Simulation summary

1. otherwise clean 1 ML Ge/Si(001)-(2×1), reaction SiH2* → Si* + H2(g) (elimination from an adsorbed fragment; the group's H leaves with one of its own H atoms) bridging the two atoms of one dimer (Ge and Ge), 2.36 nm² cell: transition-state theory on rev-vdW-DF2//r2SCAN+rVV10 (remark: not checked against measurements; a higher saddle may lie on the way) base-10 logarithm of the barrier-crossing rate constant in s⁻¹ at 400 °C 1.1, base-10 logarithm of the barrier-crossing rate constant in s⁻¹ at 600 °C 3.8, base-10 logarithm of the barrier-crossing rate constant in s⁻¹ at 800 °C 5.6, base-10 logarithm of the barrier-crossing rate constant in s⁻¹ at 1000 °C 6.7
2. otherwise H-covered Si(001)-2×1, with one C atom in the nearest like top site that isn't bonded to the site, reaction Cl* + H* → HCl(g) (recombinative desorption) at the two atoms of one dimer (Si-Cl and Si-H), 2.36 nm² cell: transition-state theory on HSE06-D3(BJ)//r2SCAN+rVV10 (remark: r2SCAN+rVV10 missed its lab check on barriers; the products lie above the transition state; the saddle may be that of another motion) base-10 logarithm of the barrier-crossing rate constant in s⁻¹ at 400 °C -6.1, base-10 logarithm of the barrier-crossing rate constant in s⁻¹ at 600 °C -1.5, base-10 logarithm of the barrier-crossing rate constant in s⁻¹ at 800 °C 1.4, base-10 logarithm of the barrier-crossing rate constant in s⁻¹ at 1000 °C 3.3
3. OH-terminated α-Al$_2$O$_3$(0001) with a bridging-OH coverage of 15.3 per nm², reaction O-H* + O-SiH2(NHtBu)* → (O)2SiH2* + tBuNH2 (later ligand exchange; following O-H* + SiH2(NHtBu)2 → O-SiH2(NHtBu)* + tBuNH2; the grafted Si is bonded to one O of the surface), 1.37 nm² cell: transition-state theory on ωB97M-V//r2SCAN+rVV10 (remark: r2SCAN+rVV10 missed its lab check on barriers; a higher saddle may lie on the way) base-10 logarithm of the barrier-crossing rate constant in s⁻¹ at 100 °C 0.2, base-10 logarithm of the barrier-crossing rate constant in s⁻¹ at 200 °C 2.8, base-10 logarithm of the barrier-crossing rate constant in s⁻¹ at 300 °C 4.4, base-10 logarithm of the barrier-crossing rate constant in s⁻¹ at 400 °C 5.6
4. Cl-passivated Si(001)-(2×1) with +1.5% biaxial in-plane strain, reaction Sn (second layer) + Si (top layer) → Sn (top layer) + Si (second layer) (direct exchange between the top two layers; the two bonded atoms swap places directly, with no adatom or vacancy to help), 2.44 nm² cell: transition-state theory on RPBE//r2SCAN+rVV10 (remark: not checked against measurements) base-10 logarithm of the barrier-crossing rate constant in s⁻¹ at 400 °C -9.3, base-10 logarithm of the barrier-crossing rate constant in s⁻¹ at 600 °C -4.0, base-10 logarithm of the barrier-crossing rate constant in s⁻¹ at 800 °C -0.8, base-10 logarithm of the barrier-crossing rate constant in s⁻¹ at 1000 °C 1.5
5. Si(100)-(2×1) with a monolayer of hydrogen (one H on every dimerized Si), reaction Si-H* + SiH3(NSi2H6) → Si-SiH3* + disilazane (ligand exchange on a hydrogen-ended surface), 1.18 nm² cell: transition-state theory on HSE06-D3(BJ)//r2SCAN+rVV10 (remark: not checked against measurements) log10(k/s⁻¹) from the adsorbed state at 300 °C -1.7, log10(k/s⁻¹) from the adsorbed state at 400 °C 0.3
6. clean Ge-terminated Si(001)-(2×1), reaction Sn (second layer) + Ge (top layer) → Sn (top layer) + Ge (second layer) (direct exchange between the top two layers; the two bonded atoms swap places directly, with no adatom or vacancy to help), 2.36 nm² cell: transition-state theory on RPBE//r2SCAN+rVV10 (remark: not checked against measurements; a bare dimer is flat rather than buckled in some state) base-10 logarithm of the barrier-crossing rate constant in s⁻¹ at 400 °C 6.2, base-10 logarithm of the barrier-crossing rate constant in s⁻¹ at 600 °C 7.8, base-10 logarithm of the barrier-crossing rate constant in s⁻¹ at 800 °C 8.8, base-10 logarithm of the barrier-crossing rate constant in s⁻¹ at 1000 °C 9.6
7. otherwise clean Ge(001) surface in its 2×1 reconstruction under +1.5% in-plane strain, reaction SiH2* → SiH* + H* (decomposition of an adsorbed fragment; the group's H moves to a surface Ge atom that is bonded to its site) bridging neighbouring atoms of two dimers in one row (Ge and Ge), 2.64 nm² cell: transition-state theory on HSE06-D3(BJ)//r2SCAN+rVV10 (remark: r2SCAN+rVV10 missed its lab check on barriers; a state with two lone dangling bonds may have a lower, spin-polarized form) base-10 logarithm of the barrier-crossing rate constant in s⁻¹ at 300 °C 4.5, base-10 logarithm of the barrier-crossing rate constant in s⁻¹ at 400 °C 5.8, base-10 logarithm of the barrier-crossing rate constant in s⁻¹ at 500 °C 6.7
8. Mo(110) with a terrace Cl density of 0.9 per nm², etch step *MoO2Cl + *Cl → MoO2Cl2(g) (the Mo is an adatom, and takes Cl from the terrace), 1.12 nm² cell: transition-state theory on RPBE//r2SCAN+rVV10 (remark: not checked against measurements; a higher saddle may lie on the way; the products lie above the transition state) log10 of the first-order rate constant k (s⁻¹) for crossing the barrier at 25 °C 0.2, log10 of the first-order rate constant k (s⁻¹) for crossing the barrier at 250 °C 5.7, log10 of the first-order rate constant k (s⁻¹) for crossing the barrier at 600 °C 8.6